Calculated properties

ordered Hf0.5Zr0.5O2 (No. 7), Ti incorporated on the Hf sublattice (Ti_{Hf}), polar orthorhombic phase, Hf and Zr in alternate (001) planes, charge +1, spin 1/2, about C1 symmetry, nucleus: Zr with 7 O at 2.03 to 2.29 Å, 2.29 Å from the atom with the most spin by DD-PBE0 on HSE06 geometries (remark: hardly checked against measurements for such a metal; a lower, rearranged state exists; the isotropic part lacks core polarization) => axial ⁹¹Zr hyperfine coupling b (A∥ = a + 2b) -0.68 MHz
m-ZrO2, C incorporated on the O sublattice (C_{O}), charge -1, spin 1/2, on the O site with 4 Zr at a mean 2.21 Å, about C1 symmetry, nucleus: Zr with 6 O at 2.05 to 2.31 Å and 1 C at 2.28 Å, 2.28 Å from the atom with the most spin by PBEsol on HSE06 geometries (remark: this charge is never the stable one; the isotropic part lacks core polarization) => axial ⁹¹Zr hyperfine coupling b (A∥ = a + 2b) -17.7 MHz